Compound; Symmetry; Case; Theory; Remark; Result
bilayer of H-MoSTe (Te-Mo-S from the bottom) on H-MoSTe (S-Mo-Te from the bottom) sliding from AbA BcB to AbA CaC stacking; -; sites labeled bottom to top, uppercase for anions and lowercase for cations; HSE06-D3(BJ) on r2SCAN+rVV10 geometries; not checked against measurements; "change in the electrostatic potential step (vacuum above minus below) 38.2 mV; switchable 2D polarization (half the magnitude of the change in the vertical dipole per area) 0.169 pC/m"
the reaction HN(CH3)2* → N(CH3)2* + H* on Sc/Si-terminated ScSi(010) (axes c < a < b); -; -; rev-vdW-DF2; this method missed its lab check; "activation barrier from the adsorbed reactant 0.92 eV; energy of the transition state relative to the gas-phase reactant -0.26 eV"
a-In–Ga–Zn–O with cation ratio In:Ga:Zn = 5:1:3; -; "Zn atom (bonded to 4 O; 2.59 Å from the defect) at interstitial H (charge +1; as a hydroxyl; nearest metals Zn at 2.4 Å, Ga at 2.4 Å, In at 2.4 Å, In at 2.5 Å and Zn at 2.6 Å)"; LAK on r2SCAN geometries; "such values missed their lab check; a learned potential made the glass"; quadrupole coupling C_Q of ⁶⁷Zn -18.9 MHz
otherwise bare IrO2(110) slab with adsorbed methanol; -; non-dissociative adsorption, θ = 0.83 nm⁻²; r2SCAN+rVV10; the thin slab distorts; "shortest bond from adsorbate O to surface Ir 2.08 Å; shortest hydrogen bond (O-H···O, from the adsorbate's H to the acceptor) 1.57 Å; largest change in O-H bond length on adsorption 0.075 Å; largest change in C-O bond length on adsorption 0.019 Å; largest change in C-H bond length on adsorption -0.007 Å"
cubic trichromium silicide; Pm-3n; random vacancies on the Cr sublattice, 6.2 per 100 lattice sites, i.e. 8% of the Cr sublattice, ferromagnetic initialization, static lattice, directionally averaged; PBEsol + Kubo-Greenwood; from only one cell; "residual resistivity of one spin channel alone (spin parallel to the starting moments) 210 μΩ cm; residual resistivity of one spin channel alone (spin antiparallel to the starting moments) 210 μΩ cm"
O_i near the SiO2/Si0.75Ge0.25(001) interface, Si0.75Ge0.25 strained to Si; -; 2.4 Å into the amorphous SiO2 from interface 1, bonded to 2 Si at charge 0, bonded to 2 Si at charge -2, Fermi level at the VBM of Si0.75Ge0.25, against O2 molecules; r2SCAN; "one site in one model; its depth differs with its charge; not checked against measurements"; formation energy (charge -2) 1.38 eV
α-cristobalite SiO2(101) (Si-H density 4.9 nm⁻²); -; "surface O atom (bonded to Si, and to O of the adsorbate; 1.3 Å below the adsorbate-free surface's top heavy atom) beside adsorbed atomic O, adsorption density 0.61 nm⁻²"; r2SCAN+rVV10; "at best metastable, as a reacted form is lower; a bond of the surface opens"; "bond length O-Si 1.66 Å; bond length O-O (to the adsorbate) 1.49 Å"
bare rutile SnO2(110); -; ordered monolayer of the amine C12H27N (R-NH2 → RNH2*, R = dodecyl); BEEF-vdW on rev-vdW-DF2 geometries; "not checked against measurements; sensitive to the slab's thickness; a small difference, which magnifies errors; at one density or more, not every molecule is bonded to the surface"; reaction energy per added molecule (on going from 3.11 to 4.66 per nm², negative if favourable) -1.0 eV
bare (0001)-oriented slab of hexagonal La2O3; -; C atom (bonded to 3 H and C) of intact adsorbed EtSH, adsorption density 0.83 nm⁻²; r2SCAN on r2SCAN+rVV10 geometries; "at best metastable, as a reacted form is lower; a little less sure, as it converged slowly"; "Bader charge of C (with the core hole, counting its charge) -1.12 e; adsorbate's gain of Bader electrons with the core hole (which overstates the charge transfer) 0.10"
H/AlN(0001); -; reaction InCH3(g) + H* → InH(CH3)* (insertion in a surface bond) at a surface Al atom, H-covered to 0.75 monolayer, 1.00 nm² periodic surface cell; ωB97M-V//r2SCAN+rVV10; "not checked against measurements; other bonds change too"; reaction energy (from the separated reactants to the product) -2.62 eV
rutile-phase TiO2 containing 1 Zn and 2 Sb in place of Ti atoms per 16 formula units; -; most stable of the configurations tested, unstressed, P1 space group; DD-PBE0 on r2SCAN+rVV10 geometries; "not checked against measurements; the rutile cell can't hold a distortion that may lower it; its symmetry isn't settled"; calculated band gap 3.17 eV
gallium(III) nitride; -; (V_Ga + Cd_Ga) complex, total magnetization (μB): 2 for q = +2, 1 for q = +1; DD-r2SCAN; "the same atoms are lower as another defect; from an extrapolated curve; such barriers missed their lab check, and real ones can be far lower"; "classical capture barrier from the configuration-coordinate curves (electron capture at charge +2) 2.17 eV; classical capture barrier from the configuration-coordinate curves (hole capture at charge +1) 0.00 eV"
MoO2F2* dissociation to MoO2F* + F* on NH/Mo(110) with 10.7 NH species/nm²; -; lateral cell area: 1.12 nm²; harmonic transition-state theory on r2SCAN+rVV10//rev-vdW-DF2; "the same calculation in rev-vdW-DF2 missed its lab check on clean surfaces' barriers; the barrier may be too high, as the path starts above the reactants' lowest state; the layer rearranges into a higher form than its reference, and a lower one may exist; may be too fast, as any rise to the separated fragments isn't counted"; log10 of the reaction probability per collision from the gas (300 °C, if the layer doesn't block it) 0.0
hexagonal Ti2AlC; P63/mmc; La diffusion via vacancies, Al-site substitutional–vacancy pair, vacancy also on the Al site; optB86b-vdW on r2SCAN geometries; "the same calculation in r2SCAN missed its lab check; diffusion in real samples may be far faster"; activation energy of diffusion with equilibrium vacancies (against bulk Al) 3.31 eV
(001) facet of monoclinic-phase HfO2, fluorinated to 7.6 bridging F per nm²; -; "surface Hf atom (bonded to 4 O and 2 F, and to P of the adsorbate; 1.0 Å below the adsorbate-free surface's top heavy atom) beside intact adsorbed PH3, adsorption density 0.95 nm⁻²"; r2SCAN on r2SCAN+rVV10 geometries; "one of several forms of this termination; the surface is metastable, as it has a lower form"; "Bader charge of Hf (ground state) 2.61 e; Bader charge of Hf (with the core hole, counting its charge) 2.74 e"
the reaction Rh(cod)(Cp)* → Rh(cyclo[CH2CH2CHCHCH2CHCHCH])(Cp)* + H* on Rh(100); -; cod: 1,5-cyclooctadiene; harmonic transition-state theory on r2SCAN+rVV10//rev-vdW-DF2; "the same calculation in rev-vdW-DF2 missed its lab check on barriers; an adsorbate's ring lies on the surface, and has nearly left its metal"; log10 of the backward rate constant in s⁻¹ (300 °C, per site at unit coverages) -15.6
4H-SiC; P63mc; C on Si's site next to a vacancy of Si, on the hexagonal site of Si and the quasi-cubic site of Si, net spin 3 μB at charge -1 and 2 μB at charge -2; DD-r2SCAN; "the spin is unsure; such values missed their lab check"; "relaxation energy (charge -1, from the geometry of charge -2) 0.34 eV; Huang Rhys factor (charge -1, from the geometry of charge -2) 4.7; effective phonon energy (charge -1, along the -1/-2 configuration coordinate) 63 meV; relaxation energy (charge -2, from the geometry of charge -1) 0.34 eV; Huang Rhys factor (charge -2, from the geometry of charge -1) 4.4; effective phonon energy (charge -2, along the -1/-2 configuration coordinate) 68 meV"
V_O–N complex near the a-HfO2/a-Al2O3 interface; -; a-Al2O3 side of interface 1, d = 0.1 Å; HSE06; "one site in one model; its depth differs with its charge"; "net spin moment (charge state +1) 0.00 μB; length of the N atom's shortest bond, to O (charge state +1) 1.466 Å; intrinsic atomic orbital (IAO) charge of the N atom (charge state +1) -0.70 e"
O3* dissociation to O2* + O* on PF3/Ir(111) with 2.9 PF3 species/nm²; -; lateral cell area: 1.03 nm²; r2SCAN+rVV10//rev-vdW-DF2; "the same calculation in rev-vdW-DF2 missed its lab check on clean surfaces' barriers; no saddle, as the path falls straight to the products"; "energy of the proposed path's top above the separately adsorbed products 2.19 eV; energy of the proposed path's top relative to the gas-phase reactant -3.11 eV"
As-doped InGaZnO4 (R3m, 11.1% of In sites substituted, 1.4×10²¹ cm⁻³); -; Ga/Zn layer-ordered crystal, periodic neutral dopants on C_s sites, pristine r2SCAN cell, no SOC; HSE06 on r2SCAN geometries; "not checked against measurements; another form is close in energy, and other methods may prefer it"; "calculated mean energy of the impurity band in the gap (above the valence band edge) 1.24 eV; calculated bottom of the impurity band in the gap (above the valence band edge) 1.03 eV; calculated top of the impurity band in the gap (above the valence band edge) 1.28 eV; filling of the impurity band in the gap 100 %; share on As of the impurity band in the gap 26 %; share on As's neighbors of the impurity band in the gap 60 %"
β-Si3N4; P63/m; O on N's site next to a vacancy of N, on the N site with 3 Si neighbours at a mean 1.73 Å and the N site with 3 Si neighbours at a mean 1.74 Å, net spin 0 μB at charge 0 and 1 μB at charge -1, in a metastable form at charge -1; DD-r2SCAN + one-dimensional multiphonon theory with HSE06 coupling; "from an extrapolated curve; such values missed their lab check badly, and real capture can be far faster"; direct multiphonon capture cross-section at 300 K (electron capture at charge 0) 3.1e-18 cm²
H-saturated Si(100)-(2×1) dimer surface, one H per dimer atom; -; reaction Si-H* + VOCl3 → Si-VOCl2* + HCl (ligand exchange on a hydrogen-ended surface), lateral cell area of 1.18 nm²; HSE06-D3(BJ)//r2SCAN+rVV10; "not checked against measurements; includes a rearrangement after desorption"; overall barrier (largest rise from any state to a later one, desorption included) 1.25 eV
monoclinic IGZO; P2/m; Au_Ga, Ga and Zn ordered in rows, charge -1, spin 1/2, about Cs symmetry, nucleus: Ga with 5 O at 1.91 to 1.97 Å, 3.12 Å from the atom with the most spin; HSE06; -; "quadrupole coupling eQVzz/h of ⁶⁹Ga -15.0 MHz; field-gradient asymmetry η 0.69; net spin on the atom (in its Voronoi cell) -0.001 electrons; net s spin on the atom (in its PAW sphere) -0.001 electrons"
gas-phase reaction Ru(C2H5)Cp(CO) + Si(NH2)(OSiH3)3 → RuH(NHSi(OSiH3)3)(C2H5)Cp(CO); -; "second reactant: a molecular model of an amino group on oxide; surface modeled: silicon oxynitride"; ωB97X-D3(BJ); a species has a lower, rearranged form; Hirshfeld charge on the Ru in the product 0.44 e
a-In–Ga–Zn–O with cation ratio In:Ga:Zn = 1:1:2; -; 90 O atoms, non-defective cell, melt-quench realization 8; r2SCAN; "not checked against measurements; a learned potential made the glass"; "mean initial-state O 1s binding-energy shift (of the 10 bonded to 2 In and 2 Zn, relative to the mean of all) -0.10 eV; mean initial-state O 1s binding-energy shift (of the 5 bonded to 3 In and 1 Zn, relative to the mean of all) -0.17 eV; mean initial-state O 1s binding-energy shift (of the 8 bonded to 1 In, 1 Ga and 1 Zn, relative to the mean of all) -0.22 eV; mean initial-state O 1s binding-energy shift (of the 14 bonded to 1 In, 1 Ga and 2 Zn, relative to the mean of all) 0.21 eV; mean initial-state O 1s binding-energy shift (of the 3 bonded to 1 In and 2 Zn, relative to the mean of all) -0.65 eV; mean initial-state O 1s binding-energy shift (of the 4 bonded to 1 In and 3 Zn, relative to the mean of all) 0.27 eV"
zinc-blende InP; F-43m; P on In's site, charge +1, spin 1/2, about C3v symmetry, nucleus: In with 4 P at 2.56 to 2.57 Å, 10.51 Å from the atom with the most spin, mean of 3 alike; r2SCAN on HSE06 geometries; its structure isn't quite that of the measured centre; net spin on the atom (in its Voronoi cell) 0.003 electrons
cubic nickel monoaluminide; Pm-3m; under (112)[11-1] shear, all other stress components relaxed; r2SCAN; -; stiffness of the softest long-wavelength acoustic wave (at 10.5% shear strain) 12.8 GPa
bcc W Σ19 (116)[1-10] symmetric tilt grain boundary containing F; -; preferred segregation site, areal solute density 1/0.62 nm⁻²; r2SCAN; -; "shortest F-W distance from the solute 2.20 Å; Bader charge of the F solute -0.83 e; Voronoi volume of the F solute 15.0 Å³"
a-In–Ga–Zn–O with cation ratio In:Ga:Zn = 1:3:6; -; "Ga atom (bonded to 4 O; 3.70 Å from the defect) at an O vacancy holding two H (charge +2; as one H on metal and a hydroxyl; the missing O was bonded to 4 Zn; nearest metals Zn at 1.8 Å, Zn at 2.1 Å, Zn at 2.7 Å, Zn at 2.9 Å and Ga at 3.5 Å)"; LAK on r2SCAN geometries; "such values missed their lab check; a learned potential made the glass; the sign means little, as η is near 1"; quadrupole coupling C_Q of ⁷¹Ga 11.0 MHz
amorphous In-Zn oxide (In:Zn = 5:1); -; "In atom (bonded to 6 O; 3.83 Å from the defect) at interstitial H (charge -1; as H on metal; nearest metals In at 1.9 Å, In at 2.0 Å, Zn at 2.7 Å, In at 3.2 Å and In at 3.4 Å)"; r2SCAN; "not checked against measurements; a learned potential made the glass; usually not the lowest form at this charge; without the cell's charged background, about 0.2 eV higher per unit of positive charge; with the core hole its sign may differ"; "initial-state In 1s binding-energy shift (relative to its element's mean in the defect-free film) -0.42 eV; initial-state In 1s binding-energy shift (relative to the same atom without the defect) -0.15 eV"
Ga vacancy with added H near the interface of amorphous SiO2 on β-Ga2O3(-201); -; at a depth of 2.5 Å inside the β-Ga2O3, measured from interface 1; r2SCAN; "one site in one model; not checked against measurements"; passivation reaction energy (negative if exothermic) exchanging atoms with H2 molecules (Fermi level at mid-gap of β-Ga2O3) -2.49 eV
amorphous oxide of In and Ga in the atomic ratio 2:1; -; "Ga atom (bonded to 5 O; to 4 O without the defect; 2.80 Å from the defect) at an O vacancy holding two H (charge 0; as two H on metals; the missing O was bonded to 2 In and 2 Ga; nearest metals In at 1.9 Å, Ga at 2.1 Å, In at 2.1 Å, Ga at 2.9 Å and Ga at 3.4 Å)"; LAK on r2SCAN geometries; "such values missed their lab check; a learned potential made the glass; includes a lasting rearrangement of the glass"; quadrupole coupling C_Q of ⁷¹Ga 29.8 MHz